RbYPuCl$_6$ (space group P$\bar{3}$1c, #163) by r2SCAN+rVV10 → magnetic moment on the yttrium atom 0.05 Bohr magnetons, magnetic moment on the plutonium atom 5.38 Bohr magnetons
Nb$_2$VSn (space group P4$_2$/mmc, #131) by DFT (r2SCAN) → absolute local spin moment on V including SOC 1.63 Bohr magnetons